{"compound": "TiRu6Al5 (010) surface", "space_group": "Cmmm", "system": "thickness t = 19.0 Å", "method": "optPBE-vdW", "density of states within about 0.2 eV of the Fermi energy [states/eV per atom]": 0.806}
{"compound": "Sr3CaAu6Ag2", "space_group": "F222", "method": "PET-OMat-S (machine-learned potential)", "remark": "doubtful: the cell and its end members may not have kept one structure", "enthalpy of mixing ΔH_mix from the Fmmm end members Sr2Au3Ag and Ca2Au3Ag [meV atom⁻¹]": 5.642}